{"formula": "Ga3In2AlN6", "sg": "C2/m", "xc": "PET-OMat-S (machine-learned potential)", "formation energy [eV per atom]": -0.06}